Calculated properties

compound; case; theory; remark; quadrupole interaction constant C_Q of the ⁷¹Ga nucleus [MHz]
melt-quenched amorphous InGaZnO4 (quench rate 270 K/ps); Ga atom (bonded to 4 O at 1.78 to 1.87 Å), defect-free, melt-quenched sample 2; HSE06 on r2SCAN geometries; "such values missed their lab check; a learned potential made the glass; the sign means little, as η is near 1"; -18.2